When an inhibitor layer of trichloro(propyl)silane (bound by Si(nPr)Cl3 + H* → SiC3H7Cl2* + HCl) on methylated amorphous SiO2 (a model of SiOCH), with 2.8 Si-CH3 and 1.4 OH per nm² (1.45 nm² cell) is calculated with optB88-vdW//r2SCAN+rVV10 (remark: r2SCAN+rVV10 missed its lab check on layers' densities and losses; another form might fill its gaps; one patch of a glass that a learned potential made; the slab may have a lower form; this layer may not form), the reaction energy per added molecule (from 0 to 0.7 per nm²) is -0.88 eV and the reaction energy per added molecule (from 0.7 to 1.4 per nm²) is 0.51 eV. We ran optB88-vdW on rev-vdW-DF2 geometries on an ordered monolayer of the sulfonic acid C12H26O3S (R-SO3H → RSO3* + H*, R = dodecyl, H* on a surface anion) on alpha-phase Al2O3 with a clean exposed (0001) plane (remark: not checked against measurements; a small difference, which magnifies errors) and found that its reaction energy per added molecule (on going from 2.56 to 3.41 per nm², negative if favourable) is -4.7 eV and its reaction energy per added molecule (on going from 3.41 to 5.11 per nm², negative if favourable) is -2.8 eV. We ran rev-vdW-DF2//r2SCAN+rVV10 on an inhibitor layer of pinacolborane (bound by HBpin → BC6H12O2* + ½ H2) on bare Ru(0001) (1.57 nm² cell) (remark: r2SCAN+rVV10 missed its lab check on layers' densities and losses) and found that its reaction energy per added molecule (from 0 to 0.6 per nm²) is -1.42 eV, its reaction energy per added molecule (from 0.6 to 1.3 per nm²) is -1.29 eV, its reaction energy per added molecule (from 1.3 to 1.9 per nm²) is -1.22 eV, its reaction energy per added molecule (from 1.9 to 2.5 per nm²) is -0.51 eV and its reaction energy per added molecule (from 2.5 to 3.2 per nm²) is 2.61 eV. We ran rev-vdW-DF2//r2SCAN+rVV10 on an inhibitor layer of FC6H4NH2 (bound by FC6H4NH2 → C6H5NF* + ½ H2) on bare tungsten(110) (1.48 nm² surface unit cell) (remark: r2SCAN+rVV10 missed its lab check on layers' densities and losses) and found that its reaction energy per added molecule (from 0 to 0.7 per nm²) is -2.66 eV, its reaction energy per added molecule (from 0.7 to 1.3 per nm²) is -2.92 eV, its reaction energy per added molecule (from 1.3 to 2 per nm²) is -1.76 eV, its reaction energy per added molecule (from 2 to 2.7 per nm²) is -2.02 eV and its reaction energy per added molecule (from 2.7 to 3.4 per nm²) is -0.05 eV. When an inhibitor layer of 1-hexyne (bound by BuCCH → C6H9* + ½ H2) on bare TiN(100) surface (1.78 nm² surface unit cell) is calculated with r2SCAN+rVV10 (remark: this method missed its lab check on layers' densities and losses; its electronic state is in doubt; the full layer is unfavourable at 200 °C and 100 Pa), the reaction energy per added molecule (from 5 to 5.6 per nm²) is -0.67 eV and the reaction energy per added molecule (from 5.6 to 6.2 per nm²) is 0.21 eV. We ran optB88-vdW//r2SCAN+rVV10 on an inhibitor layer of pyrrole (bound by pyrrole → C4H4N* + ½ H2) on bare copper(111) (1.48 nm² surface unit cell) (remark: r2SCAN+rVV10 missed its lab check on layers' densities and losses; the full layer is unfavourable at 200 °C and 100 Pa) and found that its reaction energy per added molecule (from 3.4 to 4 per nm²) is -0.07 eV and its reaction energy per added molecule (from 4 to 4.7 per nm²) is 0.39 eV. We ran rev-vdW-DF2 on an ordered monolayer of the thiol C11H24S (R-SH → RS* + H*, R = undecyl, H* on a surface anion) on bare anatase TiO2(101) (remark: not checked against measurements; a small difference, which magnifies errors; at one density or more, protons moved, so the layer isn't quite the equation's product) and found that its reaction energy per added molecule (on going from 2.58 to 3.45 per nm², negative if favourable) is -1.2 eV and its reaction energy per added molecule (on going from 3.45 to 5.17 per nm², negative if favourable) is -1.6 eV. When an inhibitor layer of pyrrole (bound by pyrrole → C4H4N* + H*, opening a bond of the surface) on amorphous Si3N4 with 4.3 NH2 and 4.3 NH per nm² (1.16 nm² cell) is calculated with HSE06-D3(BJ)//r2SCAN+rVV10 (remark: r2SCAN+rVV10 missed its lab check on layers' densities and losses; one patch of a glass that a learned potential made; sensitive to the site; the slab has a lower form; this layer may not form), the reaction energy per added molecule (from 0 to 0.9 per nm²) is -1.98 eV. When an ordered monolayer of the thiol C11H24S (R-SH → RS* + H*, R = undecyl, H* on a surface anion) on pristine (001) facet of monoclinic-phase HfO2 is calculated with r2SCAN+rVV10 on rev-vdW-DF2 geometries (remark: not checked against measurements; a small difference, which magnifies errors; at one density or more, includes a rearrangement of the surface), the reaction energy per added molecule (on going from 2.53 to 3.79 per nm², negative if favourable) is -2.7 eV. We ran optB88-vdW on rev-vdW-DF2 geometries on an ordered monolayer of C6H6O (R-OH → RO* + H*, R = phenyl, H* on a surface anion) on bare Cu2O(111) surface (remark: not checked against measurements; a non-stoichiometric surface may be more stable; a small difference, which magnifies errors; at one density or more, not every molecule is bonded to the surface; at one density or more, protons moved, so the layer isn't quite the equation's product; at one density or more, includes a rearrangement of the surface) and found that its reaction energy per added molecule (on going from 3.23 to 4.84 per nm², negative if favourable) is -1.1 eV. We ran rev-vdW-DF2//r2SCAN+rVV10 on an inhibitor layer of aniline (bound by aniline → C6H6N* + ½ H2) on bare molybdenum(110) (1.54 nm² surface unit cell) (remark: r2SCAN+rVV10 missed its lab check on layers' densities and losses; its electronic state is in doubt) and found that its reaction energy per added molecule (from 2.6 to 3.3 per nm²) is 0.22 eV.